According to PET-OMat-S (machine-learned potential), the (101) surface of Fe4Rh5Cu (space group P4/mmm) (8.8 Å film) has a surface energy of 2.24 J/m2.
At the r²SCAN+SOC level, the (101) surface of Nb2Si (space group I4/mcm) (7.8 Å film) shows a work function of 3.88 eV.
According to HSE12, the (100) surface of InAl4PSb4 (space group I-4) (19.2 Å film) has a calculated smallest direct gap of 1.442 eV.
According to r2SCAN, the (10-11) surface of Li2BaCd2Ge2 (space group R-3m) (7.8 Å film) has a surface energy of 0.73 J/m2.
At the PBEsol level, a neutral Al monovacancy (V_Al) (5-fold site) in CaPtPdAl2 (space group P4/nmm) (30-atom cell) shows a density of states within about 0.4 eV of the Fermi level of 0.452 states/eV per atom.
According to r2SCAN, Ge substituting for Al (site 2 of 5) in Ti2NbAl9 (space group C2/m) (1 in 27) has a substitution energy of 0.13 eV.
At the SCAN level, TaGe (space group F-43m) shows a density of states within about 0.4 eV of the Fermi level of 0.728 states/eV per atom.
According to PBEsol, neutral Ga on the Rh site (Ga_Rh) in Ir2RhGa4 (space group I4/mmm) (28-atom cell) has a density of states within about 0.4 eV of the Fermi level of 0.417 states/eV per atom.